Calculated properties

| compound | symmetry | method | ΔH_mix relative to Ca₄NiS₆ (R-3c) and Sr₄NiS₆ (R-3c) [meV atom⁻¹] |
|---|---|---|---|
| Sr₅Ca₃Ni₂S₁₂ | R32 | DFT (PBEsol) | 19.46 |